| Formula | Case | Functional | Result |
|---|---|---|---|
| gaseous MoCl(OH)⁻ | sextet, anion of: chloro(hydroxo)molybdenum | ωB97X-D3(BJ) | Mo-Cl distance 2.474 Å; Mo-O distance 2.060 Å; Cl-Mo-O angle 173 degrees |
| post-reaction complex of the ligand exchange MoOCl₄ + AlI₃ → MoOCl₃I + AlClI₂ in the gas phase | calculated as a singlet | ωB97X-D3(BJ) | Mo-Cl distance (bond that the reaction breaks) 2.74 Å; Mo-Cl Mayer bond order (bond that the reaction breaks) 0.45; Al-I distance (bond that the reaction breaks) 3.94 Å; Al-I Mayer bond order (bond that the reaction breaks) 0.00; Mo-I distance (bond that the reaction forms) 2.59 Å; Mo-I Mayer bond order (bond that the reaction forms) 1.36 |